| Compound | Case | Theory | Remark | log10 of the rate in s⁻¹ per unoccupied site for gas-phase reactant at 1 Torr crossing the barrier at 100 °C | log10 of the rate in s⁻¹ per unoccupied site for gas-phase reactant at 1 Torr crossing the barrier at 200 °C | log10 of the rate in s⁻¹ per unoccupied site for gas-phase reactant at 1 Torr crossing the barrier at 300 °C | log10 of the rate in s⁻¹ per unoccupied site for gas-phase reactant at 1 Torr crossing the barrier at 400 °C | Common logarithm of the rate constant in s⁻¹ for the adsorbed reactant to cross the barrier at 100 °C | Common logarithm of the rate constant in s⁻¹ for the adsorbed reactant to cross the barrier at 200 °C |
|---|---|---|---|---|---|---|---|---|---|
| α-cristobalite SiO2(101) with 4.9 single silanols per nm² | reaction O-Ni(C5H5)* + HCOOH → O-Ni(O2CH)* + CpH (co-reactant's ligand exchange; following O-H* + NiCp2 → O-Ni(C5H5)* + CpH; the grafted Ni is bonded to one O of the surface), 1.63 nm² cell | transition-state theory on rev-vdW-DF2//r2SCAN+rVV10 | r2SCAN+rVV10 missed its lab check on barriers; a barrierless path may exist; a higher saddle may lie on the way; a spin crossing wasn't calculated; the products lie above the transition state | 2.2 | 1.7 | 1.4 | 1.2 | 5.5 | 6.9 |